{"compound": "Ir2RhCu", "space_group": "P4mm", "method": "DFT (PBEsol)", "ΘD (elastic) [K]": 424.2}